Calculated properties

Compound; Symmetry; System; experimental value; Functional; Remark; Result
pseudowollastonite (calcium metasilicate); No. 15; -; CaSiO3 (wollastonite, P-1): refractive index = 1.63 (at 589 nm), size of the birefringence = 0.014 (at 589 nm, gamma minus alpha); DFT-HSE06; -; "electronic contribution to the dielectric constant 2.63; index of refraction (n) 1.62; refractive index anisotropy (Δn) 0.039; sub-gap reflectivity R 0.056; αe 5.55 Å³ per formula unit"
dihafnium nitride; No. 164; -; -; DFT-r2SCAN; -; formation energy from the elements -1.36 eV per atom
tricalcium silicate; No. 186; -; -; DFT-r2SCAN; signs depend on the cell's orientation; "purely electronic Pockels coefficient r33 0.42 pm/V; purely electronic Pockels coefficient r13 -0.30 pm/V; purely electronic Pockels coefficient r51 -0.30 pm/V"
NiRe2O8; C2/m; -; -; r²SCAN+U+rVV10; -; "largest phonon frequency in the Brillouin zone 1043 cm⁻¹; zone-center wavenumber νLO of the highest longitudinal mode 1041 cm⁻¹; ⟨ωph⟩ 403 cm⁻¹; Debye temperature ΘD based on the mean phonon frequency ⟨ω⟩ 773 K; width of the largest phonon bandgap 500 cm⁻¹; vibrational energy at 0 K 74.9 meV per atom"
La5Ta2O12; No. 12; -; -; DFT-r2SCAN; -; average volume per atom 15.6 Å3/atom
SrSn4(PO4)6; No. 148; -; -; DFT-r2SCAN; -; "wavenumber of the most intense Raman band 449 cm⁻¹; percentage share of the strongest Raman line in the spectrum's area 32; scattering efficiency of the strongest Raman-active phonon 81 ×10⁻⁹ per cm per sr; total Raman scattering efficiency 250 ×10⁻⁹ per cm per sr; orientationally averaged clamped-ion permittivity 2.75"
Sr2NbWN5; Cmc21; -; -; DFT-r2SCAN; -; "C11 249 GPa; C12 73.9 GPa; C13 41.0 GPa; C22 117 GPa; C23 80.7 GPa; C33 111 GPa"
CaTe2O5; No. 60; absolute temperature 300 K; -; DFT-r2SCAN; -; "frequency at which the normalised accumulated lattice thermal conductivity reaches 50% 39 cm⁻¹; frequency at which the normalised accumulated lattice thermal conductivity reaches 90% 226 cm⁻¹"
YAl3N4; No. 8; -; -; DFT-r2SCAN; -; "average vibrational frequency of the yttrium atoms 217 cm⁻¹; average vibrational frequency of the aluminum atoms 389 cm⁻¹; average vibrational frequency of the nitrogen atoms 555 cm⁻¹"
NaCl-type tin monoselenide; -; electrons; -; HSE06 + SOC; -; "thermoelectric power (TEP) at 600 K with doping of 1e+18 per cubic centimetre -50 μV/K; thermoelectric power (TEP) at 600 K with doping of 1e+19 per cubic centimetre -149 μV/K; thermoelectric power (TEP) at 600 K with doping of 1e+20 per cubic centimetre -149 μV/K; thermoelectric power (TEP) at 600 K with doping of 1e+21 per cubic centimetre -52 μV/K"
barium trisulfide; No. 113; holes; -; HSE06 + SOC; -; "thermoelectric power (TEP) at 300 K with doping of 1e+18 per cubic centimetre 583 μV/K; thermoelectric power (TEP) at 300 K with doping of 1e+19 per cubic centimetre 387 μV/K; thermoelectric power (TEP) at 300 K with doping of 1e+20 per cubic centimetre 211 μV/K; thermoelectric power (TEP) at 300 K with doping of 1e+21 per cubic centimetre 88 μV/K"
KLiBeF4; No. 173; -; -; DFT-r2SCAN; -; "maximum TSM electromechanical coupling k² 1.2 %; maximum effective transverse piezoelectric coefficient e31,f 0.13 C/m²; maximum harvesting FOM (e31,f)²/(ε_0ε_r) 0.41 GPa"